First-principles data

crystal, symmetry, theory, result, observed
Ca2LuO6Ru, P2_1/c, r2SCAN, averaged Ca self-IFC 114 N/m; averaged Lu self-IFC 261 N/m; averaged Ru self-IFC 562 N/m; averaged O self-IFC 184 N/m, -
Cr2Ti, Fd-3m, r2SCAN, bulk resistivity at room temperature 14.0 μΩ·cm, -
orthorhombic ruthenium diboride, -, r2SCAN, temperature coefficient of resistance (TCR) at 300 K 0.42 % per K; volume resistivity at 77 K 2.8 μΩ·cm; lowest 8 nm nanowire resistivity among the three axes at 300 K 40 μΩ·cm; current-weighted MFP at 300 K 8.9 nm; Drude momentum relaxation time at 300 K 13 fs; Wiedemann–Franz electronic thermal conductivity at 300 K 26 W m⁻¹ K⁻¹, -
wurtzite gallium(III) arsenide, P6_3mc, HSE06, clamped-ion dielectric permittivity ε(∞) 10.4; refractive index 3.23; linear birefringence 0.059; reflectance R (hν < E_g) 0.278; α_el 8.24 Å³ per formula unit, "GaAs (F-43m): electronic permittivity = 10.9 (300 K), refractive index = 3.37 (at 1600 nm)"